ωB97M-V//ωB97X-D3(BJ) predicts that the gas-phase dissociation SbH2(NEtMe) → SbH(NEtMe) + H (remark: not checked against measurements) has a bond dissociation energy at 0 K of 2.63 eV.